Calculated properties

r²SCAN+rVV10 gives the reaction Mg-O + NH3 → Mg-NH2 + H-O of one molecule with one Mg-O bond in glassy CaMgSi2O6 (at one 2.01 Å bond picked for a low transition state, with the attacked Mg bonded to 4 O, and the leaving O to 1 Si, 2 Mg and 1 Ca at angles of 87°, 113° and 126° to the bond, before the molecule comes) (remark: a learned potential made the glass) a Bader atomic charge Q of the attacked magnesium centre of 1.70 e and a net atomic charge of the leaving O from Bader analysis of -1.62 e.
DD-PBE0 on HSE06 geometries gives Zn replacing Y in C-type yttrium(III) oxide (charge +1, spin 1, on the Y site with 6 O at a mean 2.28 Å, about C2 symmetry, nucleus: Zn with 4 O at 2.00 to 2.17 Å, part of the defect, 2.8 Å from the atom with the most spin) (remark: a lower, rearranged state exists; the isotropic part lacks core polarization) an isotropic hyperfine coupling constant of ⁶⁷Zn of -12.2 MHz and a Zn-67 anisotropic HFCC A_dip (A∥ = A_iso + 2A_dip) of -0.31 MHz.
PBEsol gives the band of the skeletal bend at CH bonded to two C and Co (mixed with the bend of CH bonded to two C and Co; the higher in wavenumber of 2 such; one mode per cell) at the reacting site after the step CoCp(CO)2 → Co(C5H5)(CO)* + CO* on clean (111) surface of iridium (1.0 nm² cell) (remark: not checked against measurements; the product may have lower forms) an infrared intensity I_⊥ (per cell, field perpendicular to the surface plane) of 1.9 km/mol.
r²SCAN + T-matrix and Boltzmann transport gives B replacing P in zinc-blende aluminium phosphide [F-43m, no. 216] (neutral, 2 unpaired electrons) (remark: this method missed its lab check; leaves out scattering by the defect's spin or reorientation; rough, as its electronic state depends on the k-points) a defect concentration for a 10% reduction in lattice thermal conductivity at room temperature of 5.3e+18 cm^-3 and a defect concentration for a 50% reduction in lattice thermal conductivity at room temperature of 7.3e+19 cm^-3.
r2SCAN gives an isolated [100] wire in vacuum, 0.63 nm in diameter, of tetragonal Ta2Si (ditantalum silicide) [I4/mcm, no. 140] (12 atoms per repeat, as Ta8Si4, 300 K, current along the wire, by projection on atomic spheres) (remark: magnetic here, unlike the bulk, perhaps spuriously) a relative contribution of under-coordinated atoms to the ballistic conductance of 100 %.
HSE06-D3(BJ)//r²SCAN+rVV10 predicts that the reaction Ca* + 2 HCl(g) + pyridine(g) → Ca vacancy holding 2 H + CaCl2(py)(g) (py = pyridine) at a top Ca atom (originally bonded to 5 O) on bare CaO(100) surface (1.37 nm² cell) (remark: not checked against measurements) has an energy of the overall reaction per atom removed of -0.97 eV.
RPBE ΔSCF on r²SCAN+rVV10 geometries gives a surface Rh atom (bonded to 9 Rh, and to Cl and Ti of the adsorbate; 0.1 Å above the adsorbate-free surface's top heavy atom; one of 2 alike) beside the adsorbed product of the step TiCl3* → TiCl2* + Cl* (earlier: TiCl4 dissociates at its bond to Cl) on clean (111) surface of rhodium (coverage 1.01 per nm²) (remark: its lab check passed, but had no case like this; the product may have lower forms) a binding energy of the Rh 3d5/2 photoemission line (zero at the Fermi level, calibrated using one measured line) of 306.93 eV and a Rh 3d5/2 core-level shift with respect to the substrate line of -0.29 eV.
HSE06 predicts that Zr replacing Si paired with F in an interstitial position in α-quartz silicon dioxide (charge 0, spin 1/2, about C1 symmetry, nucleus: O with 1 Si at 1.67 Å and 1 Zr at 2.16 Å, with the most spin) has a ¹⁷O HFC principal value A_ii (lowest in magnitude) of 77.0 MHz, a principal component of A(¹⁷O) with the second-largest magnitude of 78.6 MHz, a ¹⁷O principal hyperfine coupling constant (largest in magnitude) of -281 MHz and a core-polarisation term of the isotropic ¹⁷O HFCC of 102 MHz.
harmonic transition-state theory on r²SCAN+rVV10//rev-vdW-DF2 predicts that the reaction Ru(acac)2(CO)2* → Ru(acac)2(CO)* + CO* on Ru(0001) precovered with 13.2 Al per nm² (1.59 nm² cell, acac: acetylacetonate) (remark: the same calculation in rev-vdW-DF2 missed its lab check on clean surfaces' barriers; the barrier may be far too high, as the path may not begin at the reactant's lowest pose; the surface itself rearranges; the search may have missed a lower arrangement of the layer; may be too fast, as any rise to the separated fragments isn't counted) has a log10 of the reactive uptake coefficient per gas-surface collision at T = 300 °C of 0.0.
r²SCAN on HSE06 geometries predicts that Mg on Al's site in θ-Al2O3 [C2/m] (charge +1, spin 1, on the Al site with 6 O at a mean 1.93 Å, about Cs symmetry, nucleus: O with 3 Al at 1.77 to 1.87 Å, 2.62 Å from the atom with the most spin, mean of 2 alike) has a ¹⁷O quadrupolar coupling constant C_Q of 3.18 MHz and an atomic spin population (Voronoi partitioning) of 0.077 electrons.
r²SCAN+rVV10 predicts that charge-compensated Mg-doped tetragonal ZrO2 (P42/nmc) with Mg on 6.25% of cation sites and vacancies on 3.12% of O sites (clamped to the polar phase's (111) plane at 0% biaxial strain, in its own lowest orientation, one quasi-random Zr30Mg2O62 cell) (remark: this method missed its lab check) has a film energy relative to the polar orthorhombic phase (Pca2_1) film of -12.4 meV per formula unit.
PBEsol gives chlorine diffusion along the CSL heterointerface of Rh(111) and Al-terminated α-phase Al2O3(0001) (matched at 3:1 surface cells, rotated by 30°, Al2O3 strained by -2.2% and -2.2%) (remark: the same calculation in r2SCAN missed its lab check; an idealized interface; the cell's two interfaces act on each other across the thin layer) a [-101] diffusion activation energy, migration plus any defect formation of 2.13 eV, a [1-21] diffusion activation energy, migration plus any defect formation of 2.13 eV, an activation energy in the easiest direction minus the bulk value of -1.05 eV and an effective boundary activation energy with segregation, Q_gb + E_seg, minus the bulk activation energy (lowest-Q direction) of -3.03 eV.
r2SCAN predicts that an O atom (bonded to 1 In, 1 Ga and 1 Zn; to 1 In, 1 Ga and 2 Zn without the defect; 2.56 Å from the defect) at interstitial H (charge -1; as H on metal; nearest metals In at 1.8 Å, In at 1.9 Å, Zn at 2.7 Å, Zn at 3.0 Å and In at 3.2 Å) in amorphous In-Ga-Zn-O (In:Ga:Zn = 2:1:1) (remark: such values missed their lab check; a learned potential made the glass; usually not the lowest form at this charge) has a ¹⁷O quadrupole coupling constant (C_Q) of 5.24 MHz and a quadrupole asymmetry parameter η of 0.35.
HSE06 on r²SCAN geometries gives interstitial Zn in amorphous Ta3N5 (charge +2, Fermi level at mid-gap, mean over cells' lowest sites) (remark: not checked against measurements; a learned potential made the glass) an E_sol vs. isolated Zn atom of -3.04 eV.
a mean-field microkinetic model on r²SCAN+rVV10//rev-vdW-DF2 (worse than guessing on published processes) predicts that ZrSi2 grown by three-step thermal ALD on Si-terminated ZrSi2(021) (indexed with c < a < b) from ZrCl4, Si2Cl6 and H2 in that order (doses: 10 Pa for 2 s then 100 Pa for 10 s then 100 Pa for 10 s, with 5 s purges) (remark: this model missed its lab check; no growth of ZrSi2; that may be false, as this functional puts deposition too far uphill) has a net growth per cycle (GPC) of Si at 400 °C of 0.031 atoms/nm² and a net growth per cycle (GPC) of Zr at 400 °C of 0.00 atoms/nm².
r2SCAN gives Zn2SnO4 (P4122) with Ti on 6.25% of the Zn sites (1.5×10²¹ cm⁻³) (periodic array of neutral dopants, site beside 6 O, at the undoped r2SCAN lattice, site symmetry 2, no spin-orbit coupling) (remark: not checked against measurements) a Fermi energy measured from the bottom of the conduction band in the dopant-free host with as many added electrons and a uniform neutralizing background of 1.388 eV.
r2SCAN gives the recoil ejection of SiBr from the surface of Si(100)-(2×1), with one H on each dimer atom, then modified (H replaced by Br: 3.4 per nm²) (kick along the outward normal to the group SiBr as a whole, which has 3 Si-Si bonds to the surface and whose Si lies 2.07 Å below the highest atom, 1.18 nm² cell at 0 K) (remark: this method missed its lab check on differences between elements' cohesive energies) an unrelaxed binding energy of SiBr (cost of removal as a neutral unit, all atoms fixed) of 6.40 eV.
PBEsol ΔSCF on HSE06 geometries predicts that an As atom (bonded to 1 Ga at 2.47 Å, 1 As at 2.50 Å and 1 In at 2.65 Å; 5.1 Å from the defect's centre; 0.9 Å into the In0.5Ga0.5As from the interface) at a regular As-As bond with added F (charge -1; 0.2 Å into the In0.5Ga0.5As from the interface) in a stack of As-terminated In0.5Ga0.5As(001) capped with Al2O3 (remark: atoms' shifts narrowly missed their lab check; one small model of the interface; the alloy is an ordered stand-in; the passivant doesn't stay bonded at the defect) has an As 3d core-level shift relative to the mean binding energy inside defect-free In0.5Ga0.5As of 0.12 eV, an As 3d initial-state shift with respect to the average binding energy in the interior of the In0.5Ga0.5As without the defect of 0.08 eV and an As 3d final-state shift vs. the average peak position in the interior of the pristine In0.5Ga0.5As of 0.04 eV.
DD-PBE0 on HSE06 geometries predicts that Ag replacing Mg in MgO (magnesia) (charge +1, spin 1, about Oh symmetry) has a spin population summed over all Ag atoms of 0.81 electrons, a spin population summed over all Mg atoms of 0.00 electrons and a spin population summed over all O atoms of 1.19 electrons.
optB86b-vdW on r²SCAN geometries predicts that dissolved Ca in NiAl [Pm-3m] (rich limits set by the pure elements or spontaneous vacancies, ignoring other compounds) (remark: the same calculation in r2SCAN missed its lab check; may not be converged with the cell's size; this route is in doubt) has a Ni-rich equilibrium activation enthalpy of diffusion via V_Ni, with its most stable site as the zero of energy of 6.05 eV and an activation energy for Ni-vacancy-mediated diffusion at equilibrium under Al-rich conditions, referenced to the most stable site of 2.86 eV.
r²SCAN+rVV10 gives anatase TiO2(001) with 10.9 O nm⁻² substituted by S, starting from the clean surface (1.28 nm² cell) (remark: a rebuilt layer, which a real surface needn't reach; from a provisional projection; the starting surface has a lower form) an ICOHP(S-Ti), mean for added S bonded to 2 Ti of -4.42 eV and an avg. S-Ti bond order from ICOBI, added S on 2 Ti of 1.03.
r²SCAN+rVV10 gives tetragonal (P4mm) PbTiO3(001) sandwiched between short-circuited Ir(001) electrodes (16 cation planes thick, ending in TiO2 below and PbO above, fcc Ir strained to fit the film, abrupt single-domain model, polarized away from the top interface) (remark: not checked against measurements) an out-of-plane strain ε_zz in the middle of the film (vs. bulk at the same in-plane lattice constants) of -2.3 % and a bulk-averaged out-of-plane polar cation–anion offset Δz_bulk of 0.41 Å.
rev-vdW-DF2 predicts that the reaction MoI4* → MoI3* + I* on Si-terminated Mo3Si(110) precovered with 7.4 Cl per nm² (1.35 nm² cell) (remark: this method missed its lab check on clean surfaces' barriers; the layer rearranges into a higher form than its reference, and a lower one may exist) has an activation energy from the adsorbed reactant of 0.31 eV.
optB88-vdW//rev-vdW-DF2 gives Al(acac) adsorbed on Al/Cu-terminated η2-CuAl(001) (axes b < c < a) (acac: acetylacetonate) (remark: the same calculation in rev-vdW-DF2 missed its lab check) a reaction energy to form it from solid aluminum and gaseous CH4, H2O and H2 of 2.12 eV.
r²SCAN+rVV10 predicts that rutile TiO2 with 2 Al for Ti and 1 Mo for Ti in 16 formula units (lowest arrangement found, stress-free, space group Cm) (remark: not checked against measurements) has an ECoN(Al) of 6, a max. Al displacement from ideal site of 0.05 Å, a mean bond distance around Mo of 1.903 Å, a minimum bond length around Mo of 1.827 Å, an ECoN(Mo) of 5.7 and a max. Mo displacement from ideal site of 0.09 Å.
r²SCAN+rVV10 predicts that the reaction Si-O + CH3OH → Si-OCH3 + H-O of one molecule with one Si-O bond in porous organosilicate glass (SiCOH) with two methyl groups to three Si (modelled as Si27C18O45H54) (at one 1.64 Å bond picked for a low transition state, with the attacked Si bonded to 3 O and 1 C, and the leaving O to 2 Si at an angle of 128° to the bond) (remark: barely checked against measurements; the glass is a bond-switching model; probably about 0.2 eV too low, to judge by coupled cluster on molecules) has a barrier height ΔE‡ relative to the infinitely separated molecule and glass of 0.83 eV and an E_TS − E(lowest state of the molecule beside the bond) of 1.29 eV.
r²SCAN ΔSCF on HSE06 geometries gives a Si atom (bonded to 4 O at 1.59 to 1.81 Å; 3.5 Å from the defect's centre; 1.8 Å into the amorphous SiO2 from the interface) at an O vacancy with added 2 H (charge +4; 0.5 Å into the amorphous SiO2 from the interface) in a stack of amorphous SiO2 with a monoclinic HfO2(001) overlayer (remark: atoms' shifts narrowly missed their lab check; one small model of the interface; atoms move off their sites; the passivant doesn't stay bonded at the defect; the frozen core made Si's shifts 12% too large in test molecules) a Si 2p core-electron binding energy shift (ΔCEBE), zeroed at the interior average of the amorphous SiO2 film without the defect of 1.65 eV.
ωB97M-V//ωB97X-D3(BJ) gives an intermediate of the gas-phase ligand exchange Cu(hfac)(cod) + BH3 → CuH(cod) + BH2OC(CF3)(CHC(CF3)(O)) (singlet, with both the old and the new bonds; cod: 1,5-cyclooctadiene, hfac: hexafluoroacetylacetonate) (remark: not checked against measurements) a H − H(separated reactants) at 298 K of -81.7 kJ mol⁻¹.
LAK on r²SCAN geometries predicts that an In atom (bonded to 6 O; 2.64 Å from the defect) at an O vacancy (charge +2; the missing O was bonded to 2 In, 1 Ga and 1 Zn; nearest metals In at 2.3 Å, In at 2.6 Å, Zn at 2.7 Å, Ga at 2.7 Å and In at 3.4 Å) in amorphous In-Ga-Zn-O (In:Ga:Zn = 2:3:1) (remark: such values missed their lab check, which had only other elements; a learned potential made the glass) has an indium-115 quadrupolar coupling C_Q of 209 MHz.
r2SCAN predicts that a Ga atom (bonded to 5 O at 1.81 to 2.18 Å) in non-crystalline Ga2O3 (defect-free, quenched sample 8) (remark: such values missed their lab check; a learned potential made the glass) has a C_Q(⁷¹Ga) of -13.2 MHz and a quadrupole asymmetry parameter η of 0.58.
r²SCAN ΔSCF on r²SCAN+rVV10 geometries predicts that an O atom (bonded to C, and to Ga of the surface) of intact adsorbed CoCp(CO)2 on bare GaN(10-10) (coverage 1.01 per nm²) (remark: not checked against measurements) has a core-level O 1s binding-energy shift (relative to O bonded to C in gaseous CoCp(CO)2) of -2.22 eV, an initial-state part of the O 1s shift (relative to O bonded to C in gaseous CoCp(CO)2) of -0.43 eV and a final-state (screening) part of the O 1s shift (relative to O bonded to C in gaseous CoCp(CO)2) of -1.79 eV.
r²SCAN ΔSCF predicts that W replacing Ga in GaAs (gallium(III) arsenide) (charge -1, atom: Ga with 4 As at 2.45 to 2.46 Å, 4.0 Å from the defect) (remark: such values missed their lab check, which had only other elements; one k-point can split like atoms by about 0.3 eV) has a Ga 2p core-level shift relative to the perfect crystal of -0.44 eV, an initial-state Ga 2p binding-energy shift with respect to the pristine crystal of -0.32 eV and a core-hole screening component of the gallium 2p XPS chemical shift vs. the defect-free crystal of -0.12 eV.